Computed values

formula; symmetry; case; theory; substitution energy [eV]
Al1 Ba1 Sr1 Zn1; R3m, rhombohedral; strontium-site lanthanum, 1 out of 7; DFT (r2SCAN); 0.02
perovskite-type CdGeO3; -; germanium-site gallium, 1 out of 8; hybrid DFT (HSE06); 1.76